TPSS run on orthorhombic C2GeSi2Sn in Imm2, +1.5% equibiaxial strain in (010) finished: N(E) within ~0.2 eV of EF = 0.252 states/eV per atom
PBE run on TiPt2NiSi4 in Pm, +2% uniaxial strain along [010] finished: N(E) within ~0.2 eV of EF = 0.565 states/eV per atom, elastic strain energy = 1.781 meV per atom, applied uniaxial stress (σ > 0 for tension) = 1.914 GPa
rSCAN run on Ge2S3Se, sheet (remark: doubtful) finished: IP = 6.11 eV
optB86b-vdW run on trigonal MoN2Zr in P-3m1, +2% equibiaxial strain in (11-20) finished: N(E) within ~0.2 eV of EF = 0.322 states/eV per atom
PBEsol run on trigonal Al3B2GaP6 in P31m finished: harmonic mean of the directional hole effective masses = 0.400 m_e
rSCAN run on rhombohedral Ga3O6Sc in R3 finished: electron band mass = 0.33 m_e
PBE run on TaMoSe4, sheet finished: N(E) within ~0.2 eV of EF = 0.581 states/eV per atom
PBEsol run on W3GaN in Pm-3m, -3.6% uniaxial strain along [001], other dimensions held finished: N(E) within ~0.2 eV of EF = 0.442 states/eV per atom, elastic strain energy = 35.82 meV per atom, applied uniaxial stress (σ > 0 for tension) = -24.66 GPa
LDA run on trigonal AsBiS6SnTl2 in P3 finished: harmonic mean of the directional hole effective masses = 0.866 m_e
PBEsol run on rhombohedral MnNiO6Ti2 in R3 finished: volume = 10.1 A^3/atom
HSE06@PBE run on tetragonal carbon dioxide (CO2) in P4_2/mnm, at a pressure of 9 GPa finished: calculated Eg (direct) = 3.120 eV
PBE run on rhombohedral CoMgO6Ti2 in R3, uniaxial [1-100] strain of +2.4% finished: lattice parameter c = 13.93 angstrom, crystal density = 4.320 g/cc, average distance from each atom to its closest neighbor = 1.917 angstrom, minimum first-shell coordination distance d_min of O = 1.874 angstrom, longest center-to-vertex distance in the O coordination polyhedron = 2.238 angstrom, mean strain normal to the load axis = -0.767 %
PET-OMat-S+D3(BJ) (machine-learned potential) run on Ga3AsSb2 in I-4m2, -3% biaxial strain in the (001) plane finished: volume = 25.9 A^3/atom
r²SCAN run on L12 FeNi3 in Pm-3m (remark: doubtful) finished: mean magnitude of the group velocity on the Fermi surface = 3.882 10⁵ m/s
HSE06 run on orthorhombic iron(III) antimonate (FeSbO4) in Cmmm, uniaxially strained by +2.4% along [010], zero transverse strain finished: calculated band gap = 3.15 eV
LAK run on zircon-type gadolinium vanadate, ε_biax = +2% in the (110) plane, all other strains zero finished: harmonic mean of the directional hole effective masses = 5.197 m_e, highest spin magnetic moment among all atomic sites = 6.704 μB